DFT results

1. tetragonal ordered Mg0.25Hg0.25Zn0.5Te (I-4, tetragonal), Zn-site Li (Li_Zn) (site 1 of 2), sublattice concentration 1/8: HSE06 hybrid DFT (remark: doubtful) substitutional energy 0.5 eV
2. triclinic Li2Sn2Se3 (P-1, triclinic), Li-site Mg (Mg_Li), sublattice concentration 1/10: HSE06 hybrid DFT (remark: doubtful: it includes the strain energy of another functional's geometry) substitutional energy 0.7 eV